Simulation summary

Q: What does r2SCAN give for Sr5Ca2Zn2 [Cmce]?
A: The computed VBM–CBM gap is 0.00 eV.

Task: estimate the r2SCAN+rVV10 result for Ba$_6$Bi$_2$SbI$_3$ [C2/m].
Answer: average partial charge on barium by Bader partitioning 1.34 e, average partial charge on bismuth by Bader partitioning -1.81 e, average partial charge on antimony by Bader partitioning -1.86 e and average partial charge on iodine by Bader partitioning -0.85 e

Task: estimate the r2SCAN+rVV10 shifted to the HSE06 gap result for KLiNbBr$_6$ [C2/c].
Answer: refractive index at 589 nm at 35° to the c axis 1.91, refractive index for 589 nm light polarised parallel to the b-axis 1.93 and principal refractive index at 589 nm (35° from a) 1.94

Task: estimate the r2SCAN result for Na$_2$Sc$_2$Sb$_2$O [I4/mmm].
Answer: average atomic basin volume of sodium from Bader analysis 10.2 Å3, average atomic basin volume of scandium from Bader analysis 11.1 Å3, average atomic basin volume of antimony from Bader analysis 50.1 Å3 and average atomic basin volume of oxygen from Bader analysis 15.1 Å3